With DFT (PBEsol), we obtain for KAgZnO<sub>2</sub> in C2/m (remark: doubtful: the gap is so narrow that the bands may be crossed or inverted) a computed band gap of 0.07 eV.